1. amorphous form of InGaZnO4, Ga atom (neighbours O at 1.85, 1.93, 1.93, 1.96 and 2.09 Å; nearest metal Zn at 3.04 Å; 2.68 Å from the defect) at interstitial H (charge +1; as a hydroxyl; nearest metals In at 2.5 Å, Ga at 2.6 Å, Ga at 2.7 Å, Zn at 2.7 Å and In at 3.0 Å): LAK ΔSCF on r²SCAN geometries (remark: not checked against measurements; a learned potential made the glass; without the cell's charged background, about 0.2 eV higher per unit of positive charge) core-electron binding energy shift ΔCEBE of Ga 2p from the Ga mean in the defect-free film -0.10 eV
2. amorphous Ga2O3, Ga atom (neighbours O at 1.85, 1.91, 1.93 and 2.06 Å; H at 1.63 Å; nearest metal Ga at 2.92 Å; 1.63 Å from the defect) at an O vacancy holding two H (charge +2; as one H on metal and a hydroxyl; the missing O was bonded to 3 Ga; nearest metals Ga at 1.8 Å, Ga at 1.9 Å, Ga at 2.2 Å, Ga at 2.8 Å and Ga at 2.9 Å): HSE06 ΔSCF on r²SCAN geometries (remark: not checked against measurements; a learned potential made the glass; without the cell's charged background, about 0.2 eV higher per unit of positive charge) core-electron binding energy shift ΔCEBE of Ga 2p from the Ga mean in the defect-free film 0.25 eV
3. a-In–Ga–Zn–O with cation ratio In:Ga:Zn = 2:1:1, metal with a share of the trapped electrons at interstitial H (charge -1; with two electrons trapped on metals): LAK ΔSCF on r²SCAN geometries (remark: not checked against measurements; a learned potential made the glass; without the cell's charged background, about 0.2 eV higher per unit of positive charge; some sites may ionize in a larger cell; some sites aren't minima in HSE06; most sites include a lasting rearrangement of the glass; most sites are probably less stable than at charge +1) Ga 2p BE shift vs. the defect-free film's Ga mean (average of 5 Ga sites) -0.48 eV, minimum Ga 2p core-level binding-energy shift over 5 Ga sites (relative to the Ga mean in the defect-free film) -0.86 eV, highest Ga 2p core-level shift among 5 Ga sites, relative to the mean Ga 2p binding energy of the defect-free film -0.18 eV
4. GaAs, Ga_i, charge +1, atom: Ga with 4 As at 2.41 to 2.55 Å and 1 Ga at 2.64 Å, bonded to the defect's own Ga: HSE06 ΔSCF on r²SCAN geometries (remark: such values missed their lab check, which had only other elements; one k-point can split like atoms by about 0.3 eV) Ga 2p binding energy shift with respect to the pristine bulk 0.36 eV
5. GaN, As_N, charge 0, atom: Ga with 3 N at 1.94 Å and 1 As at 2.25 Å, 2.3 Å from the defect: PBEsol ΔSCF on r²SCAN geometries (remark: such values missed their lab check, which had only other elements) Ga 2p binding energy shift with respect to the pristine bulk -0.12 eV
6. a-In–Ga–Zn–O with cation ratio In:Ga:Zn = 1:2:1, metal with a share of the trapped electrons at an O vacancy holding one H (charge -1; with two electrons trapped on metals): HSE06 ΔSCF on r²SCAN geometries (remark: not checked against measurements; a learned potential made the glass; without the cell's charged background, about 0.2 eV higher per unit of positive charge; some sites may ionize in a larger cell; some sites aren't minima in HSE06; some sites include a lasting rearrangement of the glass; most sites are probably less stable than at charge +1) Ga 2p BE shift vs. the defect-free film's Ga mean (average of 8 Ga sites) -0.70 eV, minimum Ga 2p core-level binding-energy shift over 8 Ga sites (relative to the Ga mean in the defect-free film) -1.12 eV, highest Ga 2p core-level shift among 8 Ga sites, relative to the mean Ga 2p binding energy of the defect-free film -0.35 eV, In 3d BE shift vs. the defect-free film's In mean (average of 11 In sites) -0.57 eV, minimum In 3d core-level binding-energy shift over 11 In sites (relative to the In mean in the defect-free film) -0.93 eV, highest In 3d core-level shift among 11 In sites, relative to the mean In 3d binding energy of the defect-free film -0.30 eV
7. a-In–Ga–Zn–O with cation ratio In:Ga:Zn = 1:3:6, Ga atom (neighbours O at 1.82, 1.84 and 1.85 Å; H at 1.70 Å; nearest metal Zn at 2.95 Å; 1.7 Å from the defect) at an O vacancy holding one H (charge +1; as H on metal; the missing O was bonded to 1 In, 1 Ga and 2 Zn; nearest metals Ga at 1.9 Å, Zn at 2.0 Å, Zn at 2.4 Å, In at 2.8 Å and Zn at 3.6 Å): r²SCAN ΔSCF (remark: not checked against measurements; a learned potential made the glass; without the cell's charged background, about 0.2 eV higher per unit of positive charge) core-electron binding energy shift ΔCEBE of Ga 2p from the Ga mean in the defect-free film 0.39 eV